Simulation summary

According to TDDFT on the F centre (PBE0, in an embedded cluster), B1 OSr has a band-averaged optical absorption energy of the F centre calculated with TD-DFT of 3.21 eV, a photon energy hν of the lowest F-centre band component (TDDFT) of 3.21 eV and a TD-DFT splitting of the F-centre absorption band of 0.00 eV. According to TDDFT on the F centre (PBE0, in an embedded cluster), CaCs2F4 (I4/mmm) has a band-averaged optical absorption energy of the F centre calculated with TD-DFT of 2.75 eV, a photon energy hν of the lowest F-centre band component (TDDFT) of 2.57 eV and a TD-DFT splitting of the F-centre absorption band of 0.55 eV. According to TDDFT on the F centre (PBE0, in an embedded cluster), CaF2 (Fm-3m) has a band-averaged optical absorption energy of the F centre calculated with TD-DFT of 3.18 eV, a photon energy hν of the lowest F-centre band component (TDDFT) of 3.18 eV and a TD-DFT splitting of the F-centre absorption band of 0.00 eV. According to TDDFT on the F centre (PBE0, in an embedded cluster), ordered Sr0.75Ca0.25O (Pm-3m) has a band-averaged optical absorption energy of the F centre calculated with TD-DFT of 3.24 eV, a photon energy hν of the lowest F-centre band component (TDDFT) of 3.24 eV and a TD-DFT splitting of the F-centre absorption band of 0.00 eV.